DFT results

pyrite-type magnesium dioxide, ε_biax = -0.5% in the (001) plane by PBEsol+D3(BJ) → wavenumber of the lowest-lying optical phonon at the Brillouin zone centre (negative if imaginary) 215.4 cm-1, average high-frequency dielectric constant 3.054, long-wavelength index of refraction (isotropic average) 1.748
MoS3TaTe (P3m1, No. 156) by r²SCAN+D3(BJ) → density of electronic states g(E) within roughly 0.2 eV on either side of the Fermi level 0.256 states/eV per atom, spin polarization near the Fermi level -39.76 %, largest single-site spin moment (m_max) 0.362 μB
CaF4Ge (Amm2, No. 38) by HSE06+BSE → Eb^exc of the direct-exciton ground state 1.375 eV, spectral position of the lowest-energy bright exciton 4.632 eV, refractive index at 589 nm including excitonic effects 1.812
HgMgO2 (R-3m, No. 166) by GW (G₀W₀@PBE) → theoretical lowest direct band-gap energy E_dir 3.446 eV
Ge2NiYZn (I-4m2, No. 119) by HSE06 hybrid DFT → density of electronic states g(E) within roughly 0.2 eV on either side of the Fermi level 0.174 states/eV per atom
AuPt2Zn3 (P4/mmm, No. 123) by HSE06 hybrid DFT → formation energy per atom -0.56 eV/atom
RbNaMgO2 (C2/c), -1.5% biaxial strain in the (001) plane by r²SCAN+D3(BJ) → low-frequency dielectric constant 9.5
hexagonal-diamond germanium, +2.4% equibiaxial strain in (0001), other strain components zero by MS-PBEl → theoretical energy band gap 0.00 eV